First-principles data

Crystal; Symmetry; Case; Theory; Remark; Result
CsKLi2ZrSe4; P2; -3% uniaxial strain along [100]; GGA-PBEsol; -; "strain energy per atom 2.649 meV per atom; longitudinal stress in uniaxial tension (+) or compression (−) -0.968 GPa"
ordered Ba2Si0.5Ge0.5; R-3m, No. 166; -; r²SCAN; -; bulk modulus K 22 GPa
Al3Ga4PAs6; R3m, No. 160; -; r²SCAN; -; average electron effective mass 0.09 m0
SnSc2Mg; P4/mmm, No. 123; -; revTPSS; -; "electronic DOS in a window of about ±0.2 eV centered on the Fermi energy 1.058 states/eV per atom; Fermi-surface average of vF 2.690 10⁵ m/s"
ordered Hf0.5Zr0.5O2; I-4m2, No. 119; (001)-plane biaxial strain: -1.5%; vdW-DF-C09; -; calculated energy band gap 4.12 eV
ordered Mo0.5W0.5O3; P4/n, No. 85; -; GGA-PBEsol; -; lowest optical phonon frequency at Γ (imaginary shown as negative) -186.1 cm⁻¹
SnCrO2; P63/mmc, No. 194; -; HISS; -; mean atomic volume 13.1 A^3/atom
NiTe; R-3m, No. 166; -; rVV10; without LO-TO splitting; highest optical phonon frequency at Γ 229 cm⁻¹